Computed values

We ran transition-state theory on optB88-vdW//r2SCAN+rVV10 on the reaction Ru(C6H6)(chd·H)* + H2 → RuH(C6H6)* + chd·H2 on amorphous HfO₂ with 6.7 OH per nm² after the reaction O-H* + Ru(C₆H₆)(chd) → O-Ru(C₆H₆)(chd·H)* (surface cell area 1.19 nm², p = 10 Pa) (remark: not checked against measurements; a lower path may exist; one patch of a glass that a learned potential made; other bonds change too) and found that its log10 of the net rate per site in s⁻¹, ignoring competing reactions (150 °C) is -5.2, its log10 of the net rate per site in s⁻¹, ignoring competing reactions (250 °C) is -3.6, its log10 of the net rate per site in s⁻¹, ignoring competing reactions (350 °C) is -2.5 and its log10 of the net rate per site in s⁻¹, ignoring competing reactions (450 °C) is -1.7.